DFT results

With r²SCAN+rVV10, we obtain for a slab model of the tetragonal Hf0.5Zr0.5O2 (101) surface (P42/nmc, free-standing, 6 cation layers) (indexed on a 3.6 × 3.6 × 5.2 Å cell, Hf and Zr in alternate planes, bare, doped with 1 Ce for Hf per 45 Å² cell, dopants in the outermost cation layer) (remark: not checked against measurements) a mean Ce ECoN of 6.6, an average bond length around cerium of 2.314 Å, an average Bader charge of Ce of 2.39 e and an avg. bond-vector change (far from dopants) of 0.00 Å.
Calculations on the band of the Mo-O stretch of O bonded to three Mg and Mo (mixed with the symmetric Mg-O stretch of O bonded to three Mg and Mo; skeletal bend at Mg bonded to six O; one mode per cell) at the reacting site after the step O-H* + MoO2Cl2 → O-MoO2Cl* + HCl on hydroxylated MgO(111), with 13.1 bridging OH per nm² (0.9 nm² cell) with r²SCAN+rVV10 (remark: not checked against measurements; the product may have lower forms) yield an IR intensity per cell with the field normal to the surface of 110 km/mol.
With rev-vdW-DF2, we obtain for the reaction Ir(hfac)(CO)2* → Ir(hfac)(CO)* + CO* on Ir(111) precovered with 5.6 CO per nm² (1.61 nm² cell, hfac: hexafluoroacetylacetonate) (remark: this method missed its lab check on clean surfaces' barriers) an activation energy from the adsorbed reactant of 0.21 eV, an E_TS relative to the gas-phase reactant of -1.31 eV and an E_TS(covered) − E_TS(clean), both relative to the gas phase of 1.22 eV.
With r²SCAN+rVV10, we obtain for the reaction Si-O + H2S → Si-SH + H-O of one molecule with one Si-O bond in phosphosilicate glass with one P to eight Si (modelled as Si32P4O74) (at one 1.61 Å bond picked as typical, with the attacked Si bonded to 4 O, and the leaving O to 2 Si at an angle of 158° to the bond) (remark: barely checked against measurements; the glass is a bond-switching model; probably about 0.2 eV too low, to judge by coupled cluster on molecules) a transition state energy E_TS (referenced to the free gas and pristine glass) of 2.33 eV and an E_act with respect to the molecule's most favorable state next to the bond of 2.56 eV.
With r²SCAN, we obtain for an O atom (bonded to 4 In; 2.91 Å from the defect) at an O vacancy with one H 2.1 Å away (charge -1; as H on metal; the missing O was bonded to 3 In; the metals nearest to the vacant site are In at 1.6 Å, In at 1.8 Å, In at 2.1 Å, In at 3.6 Å and In at 3.8 Å) in In2O3 with an amorphous structure (remark: not checked against measurements; a learned potential made the glass; it may ionize in a larger cell; metals trap two of the electrons, and in HSE06 such forms are almost never as stable as charge +1; without the cell's charged background, about 0.2 eV higher per unit of positive charge; with the core hole its sign may differ) an O 1s BE shift (initial state only) vs. mean O BE of the defect-free film of 0.10 eV and an initial-state O 1s core-level binding energy shift relative to the same atom in the defect-free structure of 0.03 eV.
Calculations on Al2SiO5/GaN(0001) interface with a nearby nitrogen vacancy (1.5 Å into the GaN from its (0001) gallium-face interface with Al2SiO5 (interface 1)) with HSE06 (remark: one site in one model; a metastable level; the defect moves or rebonds away from this site; includes a wider rearrangement of the stack; this method missed its lab check) yield a defect transition level (+3/+2) above E_V of GaN of 2.68 eV and a defect transition level (+2/+1) above E_V of GaN of 2.08 eV.
Calculations on the decomposition of SiH2I2* to SiH2I* + I* over Co/Si-terminated CoSi(100) in the presence of preadsorbed atomic chlorine (8.5 atoms/nm²) (in-plane cell area 1.17 nm²) with harmonic transition-state theory on RPBE//rev-vdW-DF2 (remark: the surface itself rearranges; the layer rearranges into a higher form than its reference, and a lower one may exist; the saddle has no imaginary mode on a rigid slab; the barrier may be too low, as DFT didn't follow the whole path) yield a log10 of the reverse reaction rate per site in s⁻¹ at unit coverages and 300 °C of 4.6.
With HSE06 on r²SCAN geometries, we obtain for an O atom (bonded to 2 In and 1 Ga; 2.89 Å from the defect) at an O vacancy (charge 0; the missing O was bonded to 2 In and 1 Ga; nearest metals Ga at 1.6 Å, In at 2.0 Å, In at 2.6 Å, In at 3.1 Å and In at 3.4 Å) in amorphous In-Ga oxide (In:Ga = 2:1) (remark: such values missed their lab check; a learned potential made the glass) a ¹⁷O NMR quadrupolar coupling parameter C_Q of 6.34 MHz.